{"compound": "non-crystalline InGaZnO₄", "system": "Ga atom (bonded to 6 O; to 5 O without the defect; 3.49 Å from the defect) at an O vacancy holding one H (charge -1; as H on metal; the missing O was bonded to 3 In and 1 Zn; nearest metals Zn at 1.5 Å, Zn at 1.7 Å, Zn at 1.8 Å, Zn at 2.4 Å and Zn at 3.2 Å)", "method": "HSE06 on r2SCAN geometries", "remark": "such values missed their lab check; a learned potential made the glass; metals trap two of the electrons, and in HSE06 such forms are almost never as stable as charge +1; includes a lasting rearrangement of the glass", "⁷¹Ga quadrupole coupling constant (C_Q) [MHz]": 15.0}